DFT results

Q: What does PBE0-D3(BJ)//ωB97X-D3(BJ) give for the gas-phase ion-pair formation e⁻ + InMe(CF3) → In(CF3)⁺ + CH3⁻ + e⁻ (remark: not checked against measurements)?
A: The thermochemical threshold energy at 0 K is 8.96 eV.

Task: estimate the PBE0-D3(BJ) result for the gas-phase reaction InMe2(NMe2) → InHMe2 + MeN=CH2.
Answer: magnitude of the transition state's imaginary frequency 691 cm-1, C-H distance in the transition state (breaking bond) 1.702 Å, In-N distance in the transition state (breaking bond) 2.329 Å and In-H distance in the transition state (forming bond) 1.915 Å

Task: estimate the PBEsol result for randomly distributed substitutional Al on Hf sites in HfAl (Cmcm) (Hf-site fraction 12%, overall site fraction 6.2/100).
Answer: density 8.51 g/cm³ and volume change from the perfect crystal with as many sites (uncertain by 0.5 points or more) -1.5 %

Q: What does ωB97X-D3(BJ) give for gaseous AlHMe2⁺ (doublet, cation of: hydridodimethylaluminium (DMAH))?
A: The Hirshfeld charge on the Al atom is 0.78 e, the Hirshfeld charge on the lone H on the central Al is -0.08 e, the least positive Hirshfeld charge on one methyl ligand is 0.00 e, the most positive Hirshfeld charge on one methyl ligand is 0.31 e, the Hirshfeld spin population on the Al atom is 0.15 and the Hirshfeld spin population on the lone H on the central Al is 0.03.

Q: What does ωB97X-D3(BJ) give for the gas-phase reaction H2O + Si(OCH3)(OSiH3)3 → CH3OH + Si(OH)(OSiH3)3 (second reactant: a molecular model of a methoxy group; surface modeled: silica)?
A: The H-O distance (reacting bond in the first reactant) is 0.96 Å, the H-O Mayer bond order (reacting bond in the first reactant) is 1.00, the Si-O distance (reacting bond in the second reactant) is 1.62 Å, the Si-O Mayer bond order (reacting bond in the second reactant) is 1.24 and the Hirshfeld charge on the Si at the reaction site in the second reactant is 0.6 e.

Task: estimate the harmonic transition-state theory on r2SCAN+rVV10//rev-vdW-DF2 result for the reaction CH2OH* → HCHO* + H* on Si-terminated C49-TiSi2(021) (axes a < c < b) (remark: the same calculation in rev-vdW-DF2 missed its lab check on barriers).
Answer: log10 of the forward rate constant in s⁻¹ (200 °C) 6.6, log10 of the forward rate constant in s⁻¹ (300 °C) 7.7 and log10 of the forward rate constant in s⁻¹ (400 °C) 8.5

Task: estimate the rev-vdW-DF2 result for gaseous AlI3 in the saturated vapor over solid Al2I6 (2 formula units per primitive cell of the P21/c molecular crystal) (remark: this method missed its lab check on differences between like compounds; melting and decomposition are ignored; a very soft mode may overstate the entropy and pressure; this functional's sublimation energies depend on the pseudopotentials).
Answer: mole fraction (at the temperature where the vapor pressure is 1 Torr) 0.20

Task: estimate the rev-vdW-DF2 result for CH3CH(CH3)CH3 on the Al/Sc-terminated (111) surface of Al3Sc (remark: this method missed its lab check).
Answer: adsorption energy (negative if bound) -0.44 eV and formation energy (against CH4(g) and H2(g)) 1.46 eV

Task: estimate the transition-state theory on r2SCAN+rVV10 result for the reaction O-H* + MoCp2H2 → O-MoH2(C5H5)* + CpH (MoCp2H2 = bis(cyclopentadienyl)dihydridomolybdenum) on TiN(111) capped by 1 ML O in the next-layer N positions, with one in three O bearing H (A = 0.93 nm², P = 10 Pa) (remark: this method missed its lab check on sticking probabilities; a higher saddle may lie on the way; a lower path may exist; with estimated vibrations).
Answer: log10 of the prefactor of the reaction from the adsorbed state in s⁻¹ (250 °C) 12.7 and log10 of the rate constant of the reaction from the adsorbed state in s⁻¹ (250 °C) -11.3

Task: estimate the r2SCAN result for wurtzite AlN co-doped with Sr (4.17% of cation sites) and Sn (4.17% of cation sites) (0 GPa, Al44Sr2Sn2N48 quasirandom supercell, single configuration, one polar domain) (remark: not checked against measurements).
Answer: piezoelectric constant e33 1.51 C/m², piezoelectric constant e31 -0.54 C/m², piezoelectric constant e15 -0.35 C/m² and piezoelectric constant e31,f of a clamped film -1.00 C/m²

Task: estimate the a collision-limit estimate on r2SCAN-D4//PBE0-D3(BJ) with Lindemann falloff result for the gas-phase reaction Nb((CH3)3CN)(N(CH3)2)3 → Nb(N(CH3)2)3 + (CH3)3CN (remark: not checked against measurements; a species has a lower, rearranged form).
Answer: log10 of an upper bound on the rate constant in s⁻¹ (300 °C, in 100 Pa of N2) -27.3

Q: What does ωB97M-V//ωB97X-D3(BJ) give for the gas-phase ligand exchange MoOCl4 + SiH(CH3)3 → MoH(O)Cl3 + SiCl(CH3)3 (remark: not checked against measurements)?
A: The reaction enthalpy at 298 K is -75.8 kJ/mol, the Gibbs energy of reaction at 100 °C and 1 bar is -82.1 kJ/mol, the Gibbs energy of reaction at 200 °C and 1 bar is -83.9 kJ/mol, the Gibbs energy of reaction at 300 °C and 1 bar is -85.8 kJ/mol and the Gibbs energy of reaction at 400 °C and 1 bar is -87.7 kJ/mol.

Q: What does ωB97M-V//PBE0-D3(BJ) give for the gas-phase reaction [ZnH(vinyl)]2 → 2 ZnH(vinyl) (remark: not checked against measurements)?
A: The dissociation enthalpy at 298 K is 35.7 kJ/mol, the Gibbs energy of reaction at 298 K and 1 bar is -9 kJ/mol, the Gibbs energy of reaction at 500 K and 1 bar is -42 kJ/mol and the Gibbs energy of reaction at 700 K and 1 bar is -74 kJ/mol.

Task: estimate the DD-r2SCAN result for P on O's site in monoclinic HfO2 (P21/c) (on the O site with 4 Hf neighbours at a mean 2.20 Å, net spin 0 μB at charge +5 and 1 μB at charge +4, in a metastable form at charge +5) (remark: it has rearranged away from the named sites; one charge is never the lowest (negative U); an unsure charge correction; such values missed their lab check).
Answer: relaxation energy (charge +5, from the geometry of charge +4) 2.15 eV and relaxation energy (charge +4, from the geometry of charge +5) 2.51 eV

Task: estimate the PBEsol ΔSCF on r2SCAN+rVV10 geometries result for an O atom (bonded to H and C, and to Ge of the surface) of intact adsorbed MeOH on bare Ge(100), with buckled dimers (p(2×2)) (coverage 0.78 per nm²) (remark: less sure, as electrons probably drifted into a level that the hole pulls down).
Answer: core-level O 1s binding energy (from the vacuum level of the adsorbate-free surface, calibrated to one measured line) 538.88 eV

Task: estimate the PBE0-D3(BJ)//ωB97X-D3(BJ) result for the gas-phase dissociative ionization e⁻ + GeHI3 → GeHI2 + I⁺ + 2 e⁻ (remark: not checked against measurements).
Answer: thermochemical threshold energy at 0 K 12.89 eV